DFT results

We ran r²SCAN on YTaCo (space group P4/nmm, No. 129) and found that its modulus of rigidity (G) is 44.8 GPa, its Young's modulus is 119 GPa, its transverse contraction ratio is 0.33, its density ρ is 9.19 g/cc, its K is 114 GPa and its universal elastic anisotropy index is 0.17.

When Cs3WCl8 (space group Cmc21) is calculated with r2SCAN+U+rVV10, the magnetic moment is 0.1 μ_B/atom.

We ran r2SCAN + spin-orbit coupling on tetragonal Fr2AsBr5 (space group I4mm) and found that its spin splitting of the valence band is 0.00 meV, its energy separation of the spin-split conduction bands is 5 meV and its spin-splitting coefficient α for conduction electrons is 0.12 eV Å.

When Sr$_2$Pt$_4$AgGe$_3$ (space group P$\bar{4}$m2, No. 115) is calculated with r²SCAN, the intraband plasma frequency is 4.50 eV, the root-mean-square Fermi velocity is 5.86 ×10⁵ m/s, the ρλ is 14.6 ×10⁻¹⁶ Ω m², the lowest plasma frequency ω$_p$ is 3.64 eV, the plasma frequency along the direction where it is highest is 4.88 eV and the ρλ product along the best axis is 12.2 ×10⁻¹⁶ Ω m².

We ran r²SCAN on TiFe$_3$ (space group P4/mmm, No. 123) and found that its saturation magnetization is 1.28 T and its spin polarization at the Fermi level is -52 %.

When Rb$_2$MnNp$_2$Te$_6$ (space group C2/m, No. 12) is calculated with r2SCAN+rVV10, the calculated full band gap of the gapped spin channel is 1.94 eV.

We ran r²SCAN on W$_2$CoP$_3$ (space group C2/m, No. 12) and found that its mean atomic volume is 14 Å³/atom.

When Cs4La6OsBr13 (space group P-1) is calculated with r2SCAN+rVV10, the formation energy per atom is -1.9 eV/atom.